Simulation summary

* clean TiN(100) versus NH2/NH-terminated amorphous Si3N4 (4.3 and 4.3 nm⁻², respectively), initial uptake of RuO4 after the inhibitor benzenethiol (100 Pa; a layer with a one-molecule gap in each cell wherever it stays), precursor supplied at 10 Pa: transition-state theory on optB88-vdW//r2SCAN+rVV10 (no better than guessing on published processes) (remark: r2SCAN+rVV10 missed its lab check on sticking probabilities; first steps on ideal surfaces, not a film's selectivity; one patch of a glass that a learned potential made; the slab has a lower form; this approach missed its lab check on selectivity; uptake on TiN(100) is rough) log10(rate on TiN(100) / rate on Si3N4) at 150 °C 7.9, log10(rate on TiN(100) / rate on Si3N4) at 250 °C 7.3, log10(rate on TiN(100) / rate on Si3N4) at 350 °C 7.4